| formula | system | theory | result |
|---|---|---|---|
| monoclinic (P21/c) ZrO2 with Ba on 6.25% of the cation sites and Ta on 12.5% of the cation sites | stress-free, one quasi-random Zr26Ta4Ba2O64 cell | r2SCAN+rVV10 | average Born effective charge of Ta 6.21 e; average Born effective charge of Zr 5.36 e; average Born effective charge of Ba 2.90 e; average Born effective charge of O -2.66 e |
| cation-codoped polar orthorhombic Hf0.5Zr0.5O2 containing Ca (6.25% of cation sites) and Ta (12.5% of cation sites) | stress-free, one quasi-random Hf13Zr13Ta4Ca2O64 cell | r2SCAN+rVV10 | average Born effective charge of Ta 6.20 e; average Born effective charge of Hf 5.28 e; average Born effective charge of Zr 5.34 e; average Born effective charge of Ca 2.58 e; average Born effective charge of O -2.62 e |